{"formula": "MgTlBiCl6", "sg": "P312", "case": "+2.4% biaxial strain in the (11-20) plane, other dimensions held", "xc": "DFT-PBEsol", "E(ε) − E(0) [meV/atom]": 4.029, "avg. in-plane stress (+ = tension) [GPa]": 0.835}
{"formula": "In3GaP3Sb", "sg": "R3m", "case": "-1.5% uniaxial strain along [1-100]", "xc": "DFT-r2SCAN", "E(ε) − E(0) [meV/atom]": 1.737, "uniaxial stress (tension positive) [GPa]": -1.393}
{"formula": "orthorhombic Ga2AlN2P", "sg": "Imm2, orthorhombic", "case": "(100)-plane biaxial strain: +0.5%", "xc": "MACE-MPA-0 (machine-learned potential)", "E(ε) − E(0) [meV/atom]": 0.469, "avg. in-plane stress (+ = tension) [GPa]": 1.075}
{"formula": "aluminum nitride (AlN)", "case": "uniaxial strain ε = -0.5% along [0001]", "xc": "PBEsol+D3(BJ)", "E(ε) − E(0) [meV/atom]": 0.307, "uniaxial stress (tension positive) [GPa]": -1.492}